First-principles data

We ran r2SCAN on a Zn-for-Ga substitution in half-Heusler LiGaSi (1 in 16) and found that its cell parameter a is 5.823 angstrom, its average bond length at the dopant site (8 nearest neighbors) is 2.466 angstrom and its volumetric strain based on volume per atom is -0.388 %.